First-principles data

IrSbTe (space group P2₁3), missing Ir atom, under the most favorable growth conditions for the defect / r2SCAN with HSE06 band edges / formation energy (charge 0, Fermi level at VBM): 2.35 eV / formation energy (charge -1, Fermi level at VBM): 3.08 eV / formation energy (charge -2, Fermi level at VBM): 3.92 eV
AgMoO₆P (space group P2₁/c), Ta substituting for Mo, crystallographic site 4e, x/a = 0.38, y/b = 0.6, z/c = 0.13 / r2SCAN with HSE06 band edges / ZPL (e⁻ capture at q = 0): 2.06 eV / relaxation energy E_rel (electron capture, initial charge 0): 0.82 eV / mean phonon energy E_ph for capture of an electron by the 0 charge state: 62 meV / classical ΔE_b for nonradiative electron capture at charge 0: 0.47 eV / PL peak position for radiative electron capture by the 0 charge state: 1.24 eV / emission linewidth at 300 K for electron capture by the 0 charge state: 0.58 eV
lanthanum yttrium copper silicide (LaYCu₂Si₂) (space group P-3m1), (0001) slab, top layer CuSi, then Y and, on the other side, top layer La, then CuSi / r²SCAN / average surface energy of the two slab faces: 1.65 J/m² / average isotropic surface stress (positive = tensile): 1.8 N/m
skutterudite Co₂Ge₃Te₃ (space group R-3), I substituting for Te, Wyckoff site 18f, x = 0.02, y = 0.18, z = 0.33, optimal growth conditions for forming this defect / r2SCAN with HSE06 band edges (remark: further charges may be stable) / energy of defect formation with the Fermi level at the gap centre: 1.62 eV
cadmium oxyorthosilicate (Cd₃SiO₅) (space group P4/nmm), As substituting for Si / r2SCAN with HSE06 band edges / E(+/0) - E_VBM: 2.50 eV / E_CBM - E(+/0): 0.02 eV
CdAg₄Si₂S₇ (space group Cc), S-on-Si antisite, site at 0.14 0.19 0.72, multiplicity 4, Wyckoff letter a / r2SCAN with HSE06 band edges (remark: further charges may be stable) / no-phonon line energy for hole trapping by the defect in charge state -2: 1.27 eV / reorganization energy for hole capture by the q = -2 defect: 0.27 eV / average phonon energy for hole capture in charge state -2: 22 meV / classical activation energy for non-radiative capture of a hole by the defect with charge -2: 0.95 eV / emission maximum assuming radiative hole capture by a center of charge -2: 1.01 eV / photoluminescence linewidth at 300 K for recombination of a valence-band hole with the defect in charge state -2: 0.29 eV
Fe₂Cl₃F (space group C2/m) / r2SCAN+U+rVV10 / net spin moment: 0.00 μB per atom
Sr2NdSbO6 (space group P21/c), (010) surface, ending in O over O and SrO, from the bulk band edges / HSE (remark: 4f levels left out) / ionization potential (IP): 6.98 eV
antiperovskite SnBa₃O (space group Pm-3m), (111) slab, top layer half a layer of O, then Ba₃Sn / r2SCAN+rVV10 / work function φ: 2.53 eV
PdSiS3 (space group C2/m), (001) surface, ending in S over Si, from the bulk band edges / HSE / CBM depth below vacuum: 4.50 eV
BaAl4O7 (space group Pnma), interstitial Ba / r2SCAN with HSE06 band edges (remark: further charges may be stable) / no. of unpaired e⁻ (charge +2): 0.00 / no. of unpaired e⁻ (charge +1): 1
zinc telluride (ZnTe), defect pair of N substituting for Te and a missing Zn atom / r²SCAN (remark: N_Te–v_Zn can rearrange into a lower defect) / E(-/2-) - E_VBM: 0.30 eV / E(2-/3-) - E_VBM: 1.19 eV
Rh2As (space group Fm-3m), (110) surface, ending in Rh2As over Rh2As / r²SCAN / isotropic surface stress f (tensile positive): 2.2 N/m
CdBeSi₂P₄ (space group I-4), missing Cd atom, under the most favorable growth conditions for the defect / r2SCAN with HSE06 band edges / energy of defect formation with the Fermi level at the gap centre: 1.92 eV
Hägg carbide (Fe₅C₂), (310) slab, top layer C, then Fe / r²SCAN / surface formation energy: 1.95 J/m²
collinsite (Ca₂Mg(PO₄)₂·2H₂O), missing Mg atom, under the most favorable growth conditions for the defect / r2SCAN with HSE06 band edges (remark: further charges may be stable) / formation energy (charge +4, Fermi level at VBM): 2.14 eV / formation energy (charge +2, Fermi level at VBM): 2.05 eV / formation energy (charge +1, Fermi level at VBM): 2.47 eV / formation energy (charge 0, Fermi level at VBM): 3.70 eV / formation energy (charge -1, Fermi level at VBM): 4.79 eV / formation energy (charge -2, Fermi level at VBM): 7.16 eV